Calculations on a neutral Co vacancy defect (v_Co) in ordered MnFeCoGa0.5Al0.5 (P-4m2, #115) (32-atom cell, chemical potentials of the pure elements) with GGA-PBEsol (remark: doubtful) yield a defect formation energy of 1.32 eV.